Computed values

r²SCAN+rVV10 gives a neutral Xe interstitial in Mg2TiGa (P4/mmm) (32-atom cell, from the pure elements) an E_f of 8.7 eV.
DFT-PBEsol gives a neutral Ge-on-Si antisite (site 2 of 5) in GeSi5 (P63mc) (48-atom cell, Ge-rich) (remark: doubtful) an E_f of 0.1 eV.